Simulation summary

Formula, Functional, Remark, Result
crystalline RuTc/a-HfSiO4 interface, r2SCAN meta-GGA, a learned potential made the glass, work function of the parted electrode 4.781 eV; unrelaxed work of separation 1.196 J/m²
a-Ga2Ti2O7 in contact with GaN, dielectric-dependent PBE0, a learned potential made the glass, calculated insulator gap 5.362 eV
largely disordered Tl3Ta/a-HfSiO4 interface, r2SCAN meta-GGA, a learned potential made the glass; this method failed its lab check, effective work function 4.111 eV
BaTiO3/BiGaO3 heterostructure on BiGaO3(001), a dielectric-dependent hybrid + SOC, -, hole barrier from the first layer into the second -0.844 eV; calculated first layer's gap 3.198 eV; calculated second layer's gap 3.294 eV